First-principles data

We ran WC on ZnMg5Te6 (P-31m, trigonal) (remark: doubtful: it includes the strain energy of another functional's geometry) and found that its energy of mixing ΔE_mix (reference states: MgTe and ZnTe, both in space group P63/mmc) is 14.71 meV atom⁻¹.
When ordered Mg0.5Zn0.5Te (P-31m, trigonal) is calculated with r²SCAN (remark: doubtful: the cell and its end members may not have kept one structure), the energy of mixing ΔE_mix (reference states: MgTe and ZnTe, both in space group P63/mmc) is 21.60 meV atom⁻¹.
When Zn5MgTe6 (P-31m, trigonal) is calculated with r²SCAN (remark: doubtful: the cell and its end members may not have kept one structure), the energy of mixing ΔE_mix (reference states: MgTe and ZnTe, both in space group P63/mmc) is 13.19 meV atom⁻¹.